Calculated properties

* LuGa (Cmcm, #63): r2SCAN meta-GGA mean Bader charge (Lu) 1.51 e, mean Bader charge (Ga) -1.51 e
* CsCr$_{3}$S$_{5}$ (C2/m, #12): r2SCAN meta-GGA electron mass (at 17° from the normal to the ab plane) 0.72 m_e, electron mass (along b) 2.5 m_e, electron mass (at 17° from a) 5.5 m_e
* SrRh2B2N (I4/mmm): r2SCAN meta-GGA field gradient Vzz (B) -1.25 ×10²¹ V/m², field gradient's asymmetry (B) 0.00, quadrupole coupling size (B) 1.23 MHz, highest NQR line (B) 0.615 MHz, field gradient Vzz (N) 0.83 ×10²¹ V/m², field gradient's asymmetry (N) 0.00
* A15 Mo$_{3}$Ir: r2SCAN meta-GGA electrons per atom (filled shells, Mo 4d) 5.2, band centre from the Fermi level (filled shells, Mo 4d) -2.98 eV, electrons per atom (filled shells, Ir 5d) 7.8, band centre from the Fermi level (filled shells, Ir 5d) -3.89 eV